Calculated properties

compound  symmetry  case  theory  result
Ga₅NP₄  I4̄, No. 82  -  GFN1-xTB (tight binding)  softest optical mode frequency at q = 0 (negative if unstable) 100.2 1/cm
ZrMo₂N₃  R32, No. 155  -  PBEsol  room-temperature resistivity 48.5 μΩ-cm
CaCo2Si2  I4/mmm  +2% uniaxial strain along [110]  PBEsol  softest optical mode frequency at q = 0 (negative if unstable) 204.5 1/cm
CdZn₂S₂Se  P3m1, No. 156  -  GW (G0W0 from HSE06)  calculated lowest direct bandgap 2.724 eV
ZrIrIn₅  P4/mmm, No. 123  -  HSE06  density of electronic states g(E) within roughly 0.2 eV on either side of the Fermi level 0.353 states/eV per atom
BaCuAgSnGe  Imm2  -  PBEsol  ρ_calc 7.318 g/cc; ⟨dNN⟩ 2.778 Å; a 4.574 Å; lattice constant b 4.583 Å; length of lattice vector c 10.83 Å; ⟨dNN⟩ (Cu site, 4-fold coordination) 2.645 Å
Ba₂Fe₂OS₂F₂  I4/mmm, No. 139  -  r²SCAN+SOC  density of electronic states g(E) within roughly 0.2 eV on either side of the Fermi level 0.259 states/eV per atom; largest local magnetic moment (spin contribution) 3.557 Bohr magnetons; magnitude of the largest atomic orbital magnetic moment 0.044 Bohr magnetons
LuScSe2  R-3m  -  PBEsol  atomic volume 20.5 A^3/atom
W₂AuPd₃  Pmm2, No. 25  -  PBEsol  E_f -0.01 eV/atom
MgGeN2  R3m  -  AM05  softest optical mode frequency at q = 0 (negative if unstable) 144.2 1/cm
Y₂PdAg  P4/mmm, No. 123  +2% biaxial strain in the (110) plane  r2SCAN  softest optical mode frequency at q = 0 (negative if unstable) 70.38 1/cm
LaSc₅O₉  Cm, No. 8  -  optB86b-vdW  calculated lowest direct bandgap 3.379 eV